Interstitial W in hexagonal La2O3 (space group P-3m1) (in the lowest form on its migration path) was studied in PBEsol (remark: not checked against measurements), where its lowest principal value of the force dipole tensor at defect charge q = +2, Fermi level at the top of the valence band (positive when it dilates the crystal) equals 5.7 eV, its intermediate principal value of the elastic dipole tensor (positive = expansive) for charge state +2, Fermi level at the VBM equals 7.1 eV and its highest principal component of the elastic dipole tensor, P_max (charge state +2, Fermi level at the valence band maximum, positive for expansion of the host) equals 7.1 eV. Within ωB97M-V//PBE0-D3(BJ), the gas-phase reaction TaCl2(OH)3 → TaCl(OH)3 + Cl is found to have a BDE at 298 K of 412.8 kJ/mol, a free energy change ΔG for the reaction at 298 K, 1 bar of 369 kJ/mol, a free energy change ΔG for the reaction at 500 K, 1 bar of 337 kJ/mol and a free energy change ΔG for the reaction at 700 K, 1 bar of 306 kJ/mol. a pair of neutral Te and Re atoms in vacuum (lowest electronic state found, head-on collision, by centre-of-mass energy) was studied in scalar-relativistic r2SCAN (remark: not checked against measurements; lacks spin-orbit coupling, which matters here), where its minimum approach distance at an energy of 1 eV equals 1.983 Å, its minimum approach distance at an energy of 3 eV equals 1.909 Å, its minimum approach distance at an energy of 10 eV equals 1.751 Å, its minimum approach distance at an energy of 30 eV equals 1.541 Å, its minimum approach distance at an energy of 100 eV equals 1.263 Å and its minimum approach distance at an energy of 300 eV equals 1.005 Å. Within ωB97M-V//r2SCAN+rVV10, the reaction Mg* + Hacnac(g) → Mg(acnac)* + H* (on O) (acnac = 4-iminopent-2-en-2-olate) at a top Mg atom (originally bonded to 5 O) on bare MgO(100) (1.41 nm² cell) (remark: not checked against measurements) is found to have a reaction energy of the ligand uptake step of -1.01 eV. a Si dangling bond (backed by two O and one Si) near the interface of SiO2 on Si0.75Ge0.25(110) strained to Si (1.4 Å into the amorphous SiO2 from interface 1, total charge 0, reaction: Si• + H2O → Si-OH + H) was studied in HISS (remark: one path at one site in one model; the released atom ends up bonded, not free; an end point may not be fully relaxed; more than one step, with one saddle converged; not checked against measurements), where its reverse activation energy equals 1.17 eV. the gas-phase dissociative electron attachment e⁻ + Zr(NH2)3 → Zr(NH2)2 + NH2⁻ was studied in B2GP-PLYP-D3(BJ)//ωB97X-D3(BJ) (remark: not checked against measurements; a ground state's spin is unsure), where its thermochemical threshold at 0 K equals 3.91 eV. Within r2SCAN, Ti-doped tetragonal HfO2 (P42/nmc) with 6.25% of the cation sites substituted (clamped to the polar phase's (111) plane at -1% biaxial strain, in its own lowest orientation, one quasi-random Hf30Ti2O64 cell) (remark: not checked against measurements; the tetragonal cell is distorted, and is tetragonal only on average) is found to have an average high-frequency dielectric constant ε∞ of 4.77. the aqueous cleavage of the Si-O bond of Si(OH)-O at a bridgehead of the cage Si(OSiH2O)3SiH (a cluster model of SiO2) by H3PO4 (3 further explicit waters, etchant at 1 mol/L, associative path) was studied in ωB97M-V/SMD//B3LYP-D4 (remark: this method missed its lab check), where its electronic energy of the entrance-channel complex relative to the separated-reactant asymptote equals -48.1 kJ/mol, its Eel(TS1, Si-O formation) − Eel(separated reactants) equals -19.5 kJ/mol, its electronic energy of the intermediate adduct with respect to the isolated reactants equals -26.5 kJ/mol, its electronic energy of TS2 (Si-O bond cleavage and H transfer) relative to the separated reactants equals -1.7 kJ/mol and its Eel(product complex) − Eel(separated reactants) equals -51.7 kJ/mol. Within HSE06-D3//r2SCAN+rVV10, SnCl4 adsorbed on bare Si(100), with buckled dimers (p(2×2)) (coverage 0.85 per nm², intact) (remark: the same calculation in r2SCAN+rVV10 missed its lab check; partly dissociated, with a bond stretched by over 18%; at best metastable, as a reacted form is lower in r2SCAN+rVV10) is found to have an E_ads (negative for stable adsorption) of -4.62 eV. The oxygen interstitial (O_i) in indium(III) nitride was studied in r2SCAN, where its Q_Bader(O), q = +2 equals -0.67 e and its Q_Bader(O), q = +1 equals -0.82 e. Within r2SCAN-D4/SMD//B3LYP-D4 with 12 explicit outer waters, the displacement of 2 H2O from [Sn(H2O)5]²⁺(aq) by C3H4N2(aq) to form [Sn(C3H4N2)(H2O)3]²⁺(aq) (ligand, in any protonation state: pyrazole) (remark: the same calculation in ωB97M-V/SMD missed its lab check; the method's mean absolute error on like measurements is 1.9 log units) is found to have a base-10 logarithm of the binding constant K at 25 °C of 0.1. Within HSE06, a Si dangling bond (backed by three Si, a centre of the Pb family) with added H near the interface of SiO2/Si(110) (0.8 Å into the Si from interface 2) (remark: one site in one model; a lower structure may be missing; this method missed its lab check) is found to have a H binding energy at fixed charge state q = 0 (free-atom reference, positive = bound) of 3.36 eV, a binding energy relative to an isolated H atom with the Fermi level at the Si valence band maximum (positive = bound) of 3.19 eV, a BE relative to gas-phase atomic H (EF = (EC + EV)/2 of Si, positive = favorable binding) of 3.36 eV and an energy required to remove H as a free atom with EF at the bottom of the Si conduction band of 3.36 eV. Al on Ni's site paired with one Ni vacancy in Ni2Al3 (space group P-3m1) was studied in PBEsol (remark: not checked against measurements), where its binding energy of the complex for Ni vacancy and Al on Ni's site (positive if bound) equals 0.18 eV. an otherwise clean buckled-dimer Ge(100)-p(2×2) slab with adsorbed atomic S (coverage 0.78 per nm²) was studied in r2SCAN+rVV10, where its surface preparation energy (distortion to the adsorption geometry) equals 0.49 eV, its interaction energy between the distorted adsorbate and distorted surface equals -4.57 eV, its E_ads,nl (nonlocal dispersion part of the adsorption energy) equals -0.13 eV, its ZPE change on adsorption equals 0.04 eV and its highest harmonic wavenumber of the adsorbate equals 414 cm⁻¹. Within ωB97X-D3(BJ), an intermediate of the gas-phase oxidative addition Ru(Me-amd)2(CO) + H2 → RuH2(Me-amd)2(CO) (singlet, with both the old and the new bonds; Me-amd: N,N'-dimethylacetamidinate) is found to have a length of the H-H bond cleaved in the reaction of 0.88 Å, a Mayer bond order of the H-H bond cleaved in the reaction of 0.59, a r(Ru–H) for the shorter of the bonds formed in the reaction of 1.69 Å, a Ru-H Mayer index, shorter of the reaction's new bonds of 0.41, a r(Ru–H) for the longer of the bonds formed in the reaction of 1.70 Å and a Ru-H Mayer index, longer of the reaction's new bonds of 0.39. Within HSE06 on r2SCAN geometries, an H atom (of a hydroxyl; nearest O at 0.996 and 1.67 Å; its O has Ga at 1.86 Å (which has 4 O), Ga at 1.92 Å (6 O)) at interstitial H (charge +1; as a hydroxyl; nearest metals Ga at 2.3 Å, Ga at 2.4 Å, Ga at 2.6 Å, Zn at 2.7 Å and In at 2.7 Å) in amorphous 2:2:1 indium-gallium-zinc oxide (remark: such values missed their lab check, which had only other elements; a learned potential made the glass) is found to have a NQCC C_Q for ²H of 0.197 MHz and an electric-field-gradient (EFG) asymmetry η of 0.10. Si-N bond breaking in silicon nitride (modeled by the cluster Si(NH2)2F-NHSiH3) by an aqueous HF/HOAc etchant (3 further explicit waters, etchant at 1 mol/L, its parts already together, associative path) was studied in r2SCAN-D4/SMD//B3LYP-D4 (remark: this method missed its lab check), where its G_rel (TS5, H transfer, 25 °C, zero at separated reactants) equals -93.1 kJ/mol, its free-energy difference at 25 °C (fifth intermediate, an adduct, minus separated reactants) equals -107.7 kJ/mol, its ΔG(TS6, Si–N cleavage) vs. separated reactants at 25 °C equals -86.0 kJ/mol and its ΔG of the product complex vs. separated reactants (25 °C) equals -106.0 kJ/mol. H at an interstitial site in low-density amorphous InGaZnO4, ρ = 4.75 g cm⁻³ (mean over O sites bonded to 2 In + 1 Ga + 1 Zn) was studied in r2SCAN (remark: a learned potential made the glass; not checked against measurements), where its energy relative to the average O site, charge +1 equals 0.20 eV. one W atom on a free-standing trigonal-prismatic (1H) MoTe2 monolayer missing one Te atom from its upper face was studied in rev-vdW-DF2 on r2SCAN+rVV10 geometries (remark: the same calculation in r2SCAN+rVV10 missed its lab check), where its maximum binding energy over all sites, relative to the free atom (positive = bound) equals 6.60 eV, its transition-state energy relative to the isolated atom, for passage through the sheet equals -1.62 eV, its energy at the most stable site relative to an adatom on the pristine sheet equals -4.85 eV and its energy change from an adatom on the pristine sheet to the transition state for crossing the sheet equals 0.14 eV. Within optB86b-vdW, 4L WSe2 with the stacking sequence AbA-CaC-AcA-CaC (sites lettered from the bottom, anions in capitals) (remark: not checked against measurements) is found to have a VBM energy with the top-side vacuum level set to zero of -5.065 eV and an energy of the conduction band bottom with the top-side vacuum level set to zero of -3.967 eV. the dissociation of adsorbed AlF2 into adsorbed AlF and F on Mo(110) was studied in rev-vdW-DF2 (remark: this method puts whole depositions too far uphill), where its ΔE of reaction with adsorbates at infinite separation equals 0.16 eV. MoCl5 adsorbed on a full inhibitor layer of butanoic acid (bound by nPrCOOH + NH2* → C4H7O2* + NH3; 4.3 per nm²), less one molecule per cell, on amorphous Si3N4 surface with 4.3 NH2 nm⁻² and 4.3 NH nm⁻² (1.16 nm² cell) was studied in optB88-vdW//r2SCAN+rVV10 (remark: not checked against measurements; one patch of a glass that a learned potential made; the slab has a lower form), where its molecular adsorption energy, E(surface + molecule) − E(surface) − E(molecule) equals -1.10 eV. the gas-phase dissociation C6H5Cl → Ph + Cl (parent molecule: chlorobenzene) was studied in CCSD(T)//ωB97X-D3(BJ) (remark: not checked against measurements), where its bond dissociation energy D_0 equals 4.12 eV. the reaction Ir(CH2CHCH2)3(g) + 9 (CH3)2NNH2(g) → Ir(s) + 9 CH3NCH2(g) + 9 HCN(g) + 33/2 H2(g) was studied in r2SCAN+rVV10//rev-vdW-DF2 (remark: this method missed its lab check, putting depositions too far uphill), where its electronic energy change of the reaction, ΔE equals 18.10 eV, its Gibbs free energy of reaction at 200 °C and 1 bar partial pressure of each gas equals -3.35 eV, its Gibbs free energy of reaction at 300 °C and 1 bar partial pressure of each gas equals -6.86 eV and its Gibbs free energy of reaction at 400 °C and 1 bar partial pressure of each gas equals -10.42 eV. gaseous Ta(SiH3)Cl4 (name: tetrachloro(silyl)tantalum) was studied in binary-encounter-Bethe (BEB) theory on Hartree-Fock orbitals with an ωB97M-V threshold (remark: not checked against measurements; Hartree-Fock's electronic state may differ from DFT's), where its total cross section for ionization by electron impact at 10 eV equals 0.0631 Å², its total cross section for ionization by electron impact at 12 eV equals 0.405 Å², its total cross section for ionization by electron impact at 15 eV equals 2.03 Å², its total cross section for ionization by electron impact at 20 eV equals 7.10 Å², its total cross section for ionization by electron impact at 30 eV equals 13.8 Å² and its total cross section for ionization by electron impact at 50 eV equals 18.9 Å². Within r2SCAN+rVV10, a single Cu adatom on a single pseudomorphic layer of Pd on W(110) (remark: the added element's arrangement is assumed) is found to have a nearest-neighbor Pd distance at the lowest-energy site of 2.46 Å, a height above the topmost atom of the clean surface at the most stable adsorption site of 1.76 Å, an atoms-in-molecules (AIM) charge at the lowest-energy site of 0.06 e and an unsigned Hirshfeld spin moment of the adatom in its ground-state adsorption site of 0.00 μ_B. Within r2SCAN+rVV10, F2 adsorbed on the chlorine-terminated Si0.5Ge0.5(100) surface with a (2×1) dimer reconstruction and a single Cl on each dimer atom (coverage 0.82 per nm², reacted: split into 2 × F (on Si), 1 F-F bond opened) (remark: not checked against measurements; one random arrangement of the alloy; other products may be lower) is found to have a reactive adsorption energy from the gas (negative if exothermic) of -7.06 eV. A Ga atom (neighbours O at 1.85, 1.86, 1.89 and 1.90 Å; nearest metal Zn at 2.79 Å; 2.99 Å from the defect) at interstitial H (charge 0; as H on metal; nearest metals Zn at 1.8 Å, Ga at 2.5 Å, Ga at 2.9 Å, Ga at 3.0 Å and Ga at 3.1 Å) in amorphous 1:2:1 indium-gallium-zinc oxide was studied in r2SCAN (remark: a learned potential made the glass; this form is never the stable one in HSE06), where its atomic s spin population ρs in the PAW sphere equals -0.001 electrons, its p component of the local spin magnetization in the PAW sphere equals -0.001 electrons and its on-site d spin population (PAW sphere) equals 0.000 electrons. Within ωB97M-V/SMD//B3LYP-D4, the second intermediate in the aqueous cleavage of the In-As bond of In(OH)2(H2O)-AsH2 (a cluster model of InAs) by water (helped by NH3) (3 further explicit waters, etchant at 1 mol/L, a path on which the metal first binds the new group; at this point: with the bond whole and a new group other than water on the metal) is found to have an In–As(leaving group) Wiberg bond index of 0.42, a charge of the central In in Knizia's intrinsic atomic orbital scheme of 1.44 e, an IAO charge q(As) of the leaving atom of 0.27 e and an In-N Wiberg bond order (new bond) of 0.33. Within ωB97M-V/C-PCM//B3LYP-D4, Ga-P bond breaking by H2O in the water-solvated Ga(OH)2(H2O)-PH2 cluster model of GaP (1 further explicit water, in pure water, hydrolysis) (remark: this method missed its lab check; includes the metal's uptake of water; the metal may hold too few waters) is found to have a ΔG(separated reactants → reactant complex) at 25 °C of -7.1 kJ/mol, a Gibbs energy of the first transition state relative to the separated reactants (3 H transfers, 25 °C) of 70.3 kJ/mol, a ΔG of INT relative to isolated reactants at 25 °C (bond uncleaved, no new non-water ligand on the metal) of 17.8 kJ/mol, a Gibbs energy of the second transition state relative to the separated reactants (Ga-O forms and Ga-P breaks, 25 °C) of 49.5 kJ/mol and a ΔG of the product complex vs. separated reactants (25 °C) of -3.5 kJ/mol. Within PBEsol ΔSCF on r2SCAN geometries, Si on In's site in bixbyite In2O3 (space group Ia-3) (charge +1, on the In site with 6 O at 2.18 Å, atom: In with 6 O at 2.11 to 2.31 Å, 3.3 Å from the defect) (remark: such values missed their lab check, which had only other elements) is found to have an indium 3d core-electron binding energy minus its value at the same site in the defect-free lattice of 0.43 eV and an In 3d XPS chemical shift vs. the mean of all indium sites in the defect-free crystal of 0.44 eV. Al/V co-substituted rutile TiO2 (1 Al and 1 V per 8 f.u., each replacing one Ti) (lowest arrangement found, stress-free, space group P1, the ideal rutile cell's axes a ≤ b, single domain at 0 K and fixed strain) was studied in LDA (remark: the same calculation in r2SCAN+rVV10 missed its lab check; the cell is polar, so this may be a frozen ferroelectric's response; undoped rutile TiO2 comes out much too soft), where its lowest principal value of the static dielectric constant κ equals 55.6, its intermediate principal static relative permittivity equals 62.8 and its maximum static dielectric eigenvalue ε_max equals 74.5.